DFT results

## free-standing (111) slab of monoclinic (P21/c) ZrO2 with 6 cation layers, bare, doped with 1 Al for Zr and 1 interstitial H per 49 Å² cell, dopants in the second cation layer
PBEsol on r2SCAN+rVV10 geometries results
remark: the same calculation in r2SCAN+rVV10 missed its lab check
energy of segregation from the centre of the film (negative if exothermic): -0.300 eV per Al